crystal & system & method & remark & result \\
\hline
HCl-assisted aqueous H2O2 oxidation of Si-H in the Si(SiH3)2(OH)-H model cluster of silicon & nonconcerted oxidation, 3 additional explicit H₂O, 1 M preformed etchant complex & ωB97M-V/C-PCM//B3LYP-D4 & this method missed its lab check & Gibbs free energy barrier at 25 °C (largest rise from the reactants or any preceding minimum) 98.0 kJ mol⁻¹; common logarithm of the transition-state theory (TST) rate per bond per second with 1 molar pre-associated etchant at 25 °C -4.4 \\
Si(SiH3)2(OH)-H + H2SO5 reaction (aqueous Si-H oxidation, cluster model of Si) & 3 explicit H2O added, c(etchant) = 1 mol/L, etchant parts already associated, alternative path other than the lowest, one-step oxidation & r2SCAN-D4/SMD//B3LYP-D4 & this method missed its lab check & Gibbs free energy barrier at 25 °C (largest rise from the reactants or any preceding minimum) 61.2 kJ mol⁻¹ \\
the aqueous oxidation of the Si-Si bond of SiH3-SiH3 (a cluster model of silicon) by HO2⁻ & 1 further explicit water, etchant at 1 mol/L, multistep oxidation & r2SCAN-D4/SMD//B3LYP-D4 & this method missed its lab check; with so few waters the barrier may be far off & Gibbs free energy barrier at 25 °C (largest rise from the reactants or any preceding minimum) 24.8 kJ mol⁻¹; log10(k_Eyring/s⁻¹) per bond at 25 °C with 1 mol/L etchant 8.4 \\
Si–F bond cleavage in Si(OH)3-F by H2O in aqueous solution & pure water, 2 explicit water molecules added, via the associative pathway & LC-ωPBE-D3(BJ)/SMD//B3LYP-D4 & this method missed its lab check & Gibbs free energy barrier at 25 °C (largest rise from the reactants or any preceding minimum) 78.7 kJ mol⁻¹; common logarithm of the transition-state theory (TST) rate per bond per second in pure water at 25 °C -1.0 \\
water attack facilitated by H3PO4(aq) on the SiN_x model cluster Si(NH2)3-NH2 with rupture of the Si–N bond & 3 additional explicit H₂O, etchant at 1 mol L⁻¹, associative reaction path & ωB97M-V/SMD//B3LYP-D4 & this method missed its lab check; ωB97M-V's Si-N barriers are far below those from measured etch rates & Gibbs free energy barrier at 25 °C (largest rise from the reactants or any preceding minimum) 38.7 kJ mol⁻¹; log10(k_Eyring/s⁻¹) per bond at 25 °C with 1 mol/L etchant 6.0 \\
germanium-silicon bond oxidation by an aqueous etchant of H2O2 plus NH3 in the GeH3-SiH3 cluster used to model SiGe & 3 explicit H2O added, c(etchant) = 1 mol/L, etchant parts already associated, alternative path other than the lowest, one-step oxidation & LC-ωPBE-D3(BJ)/SMD//B3LYP-D4 & this method missed its lab check; ωB97M-V's barriers for Ge and SiGe are far above those from measured etch rates & Gibbs free energy barrier at 25 °C (largest rise from the reactants or any preceding minimum) 108.4 kJ mol⁻¹ \\
GeF3-NHGe(OH)3 + HCl reaction in water (Ge–N cleavage, cluster model of an oxidized Ge nitride surface) & with 3 extra waters treated explicitly, 1 mol L⁻¹ preassembled etchant, via an associative path other than the lowest path identified & ωB97M-V/C-PCM//B3LYP-D4 & this method missed its lab check; rough, as a constrained structure stands in for a saddle & Gibbs free energy barrier at 25 °C (largest rise from the reactants or any preceding minimum) 53.3 kJ mol⁻¹ \\
AlCl2(H2O)–SbH2 + H3O⁺(aq) (Al–Sb acid hydrolysis, AlSb cluster model) & hydrolytic pathway, 1 M etchant, 3 added explicit waters & PBE0-D3(BJ)/SMD//B3LYP-D4 & this method missed its lab check; the metal has fewer neighbors than in many solids, so may react far more easily than its film; the metal may hold too few waters; ωB97M-V's barriers on metals are below measured ones & Gibbs free energy barrier at 25 °C (largest rise from the reactants or any preceding minimum) 44.7 kJ mol⁻¹; log10(k_Eyring/s⁻¹) per bond at 25 °C with 1 mol/L etchant 5.0 \\
the aqueous cleavage of the Si-N bond of Si(OSi(OH)3)(OH)2-NHSiH3 (a cluster model of nitride with silica on it) by H2PO4⁻ & 3 further explicit waters, etchant at 1 mol/L, associative path & ωB97M-V/C-PCM//B3LYP-D4 & this method missed its lab check; ωB97M-V's Si-N barriers are far below those from measured etch rates & Gibbs free energy barrier at 25 °C (largest rise from the reactants or any preceding minimum) 56.2 kJ mol⁻¹; log10(k_Eyring/s⁻¹) per bond at 25 °C with 1 mol/L etchant 3.0 \\
Si-O cleavage by aqueous acetic acid in a SiF3-OSiH3 cluster representing SiO2 & 3 additional explicit H₂O, etchant at 1 mol L⁻¹, associative reaction path & ωB97M-V/C-PCM//B3LYP-D4 & this method missed its lab check & Gibbs free energy barrier at 25 °C (largest rise from the reactants or any preceding minimum) 57.0 kJ mol⁻¹; log10(k_Eyring/s⁻¹) per bond at 25 °C with 1 mol/L etchant 2.8 \\
Si(OSiH3)2F–OSiH3 + H3O⁺(aq) (Si–O acid hydrolysis, SiO2 cluster model) & 3 additional explicit water molecules, 1 M etchant, associative pathway, not the lowest path found & ωB97M-V/SMD//B3LYP-D4 & this method missed its lab check; probably too high, as the hydronium must stay beside the bond & Gibbs free energy barrier at 25 °C (largest rise from the reactants or any preceding minimum) 92.6 kJ mol⁻¹ \\
the aqueous cleavage of the Si-O bond of Si(CH2Cl)(CH3)2-OSiH3 (a cluster model of a silylated oxide or low-k film) by HF & 3 further explicit waters, etchant at 1 mol/L, associative path & r2SCAN-D4/SMD//B3LYP-D4 & this method missed its lab check & Gibbs free energy barrier at 25 °C (largest rise from the reactants or any preceding minimum) 94.4 kJ mol⁻¹; log10(k_Eyring/s⁻¹) per bond at 25 °C with 1 mol/L etchant -3.7 \\
reaction of HF with SiF3–Ge(SiH3)3 (model compound for SiGe) that cleaves the Si–Ge linkage in aqueous solution & 3 additional explicit water molecules, 1 M etchant, associative pathway, not the lowest path found & ωB97M-V/SMD//B3LYP-D4 & this method missed its lab check; ωB97M-V's barriers for Ge and SiGe are far above those from measured etch rates & Gibbs free energy barrier at 25 °C (largest rise from the reactants or any preceding minimum) 71.3 kJ mol⁻¹ \\
NH3-assisted hydrolysis of the Si–O bond in the silicon oxynitride cluster model Si(NH2)(OH)2-OSiH3 in aqueous solution & 3 additional explicit H₂O, etchant at 1 mol L⁻¹, associative reaction path & ωB97M-V/C-PCM//B3LYP-D4 & this method missed its lab check; probably overstates the barrier, as another protonated group would leave first & ΔG‡(25 °C, largest rise from reactants or any earlier minimum, incl. off-path) 72.4 kJ mol⁻¹; log10(k_Eyring/s⁻¹) per bond at 25 °C with 1 mol/L etchant 0.1 \\
aqueous hydrolysis of the silicon–nitrogen bond by H2O in silicon nitride modeled as the Si(OH)3-NHSiH3 cluster & associative reaction in pure water with 2 more waters included explicitly, alternative to the lowest route found & r2SCAN-D4/SMD//B3LYP-D4 & this method missed its lab check; ωB97M-V's Si-N barriers are far below those from measured etch rates & Gibbs free energy barrier at 25 °C (largest rise from the reactants or any preceding minimum) 88.4 kJ mol⁻¹ \\
W-O cleavage by aqueous acetic acid in a WO2(OH)-OWO2OH cluster representing WO3 & 3 additional explicit water molecules, 1 M etchant, alternative to the lowest pathway found, incoming group binds to the metal first & ωB97M-V/C-PCM//B3LYP-D4 & this method missed its lab check; the metal has fewer neighbors than in many solids, so may react far more easily than its film; the metal may hold too few waters; ωB97M-V's barriers on metals are below measured ones; forms with a further bridge, which can be much lower, were left out & Gibbs free energy barrier at 25 °C (largest rise from the reactants or any preceding minimum) 45.4 kJ mol⁻¹ \\